Computed values

lanthanum disilicate (010) (C2/m), terminated by La over 2 O; DFT (r2SCAN); energy of occupied surface states above the valence band maximum 0.17 eV; isotropic surface stress f (tensile positive) 1.2 N/m
Sr2IrO5 (100) (Pnma), terminated by a half layer of O over Sr, O and SrIrO2; DFT (r2SCAN); energy of occupied surface states above the valence band maximum 0.44 eV; isotropic surface stress f (tensile positive) 0.1 N/m
rhombohedral LaGaO3 (R-3c), (11-20) surface, ending in 2 O over O; DFT (r2SCAN); energy of occupied surface states above the valence band maximum 0.22 eV; E_CBM − ESS (lowest unoccupied surface state) 0.89 eV; isotropic surface stress f (tensile positive) 1.8 N/m
strontium yttrium oxide (100) (Cmcm), terminated by SrY2O4 over SrY2O4; DFT (r2SCAN); energy of occupied surface states above the valence band maximum 0.23 eV; E_CBM − ESS (lowest unoccupied surface state) 0.18 eV; isotropic surface stress f (tensile positive) -0.1 N/m
CuGaAl4Se8 (103) (P-42m), terminated by 2 Se over 2 Al; DFT (r2SCAN); energy of occupied surface states above the valence band maximum 0.33 eV; E_CBM − ESS (lowest unoccupied surface state) 0.20 eV; isotropic surface stress f (tensile positive) 0.4 N/m
Ba6Ni5O15 (01-12) (R32), terminated by O over Ni; r²SCAN+U; energy of occupied surface states above the valence band maximum 0.35 eV; E_CBM − ESS (lowest unoccupied surface state) 0.58 eV; isotropic surface stress f (tensile positive) -1.5 N/m
rubidium nickel tribromide (21-30) (P63/mmc), terminated by a half layer of Br over Br (out of RbBr), Rb (out of RbBr), a half layer of Br, 2 Ni, 2 Br, RbBr, RbBr, 2 Br and 2 Ni; r²SCAN+U+rVV10; energy of occupied surface states above the valence band maximum 0.49 eV; E_CBM − ESS (lowest unoccupied surface state) 0.11 eV; isotropic surface stress f (tensile positive) -0.1 N/m
SrCa5O6 (131) (C2/m), terminated by SrCa5O6 over SrCa5O6; DFT (r2SCAN); energy of occupied surface states above the valence band maximum 0.14 eV; E_CBM − ESS (lowest unoccupied surface state) 0.60 eV; isotropic surface stress f (tensile positive) 2.0 N/m